r2SCAN gives Hf2ZrRh (space group P4/mmm) (under uniaxial strain of +0.8% in the [110] direction) a lattice constant a of 3.286 Å, a lattice constant c of 7.336 Å, a density of 11.55 g/cm³, a mean distance to the nearest neighbour of 2.881 Å, a shortest distance from Zr to its first shell of neighbours of 3.104 Å and a longest distance from Zr to its first shell of neighbours of 3.668 Å.